| Formula | System | Theory | Remark | A_iso(¹⁷⁷Hf) [MHz] | ¹⁷⁷Hf anisotropic hyperfine parameter b (A∥ = a + 2b) [MHz] |
|---|---|---|---|---|---|
| baddeleyite-type hafnia | substitutional Cd impurity at the Hf site (Cd_Hf), charge -1, spin 1/2, about C1 symmetry, nucleus: Hf with 7 O at 2.08 to 2.16 Å, 2.08 Å from the atom with the most spin | r2SCAN on HSE06 geometries | this charge is never the stable one; the isotropic part lacks core polarization | -21.0 | 0.53 |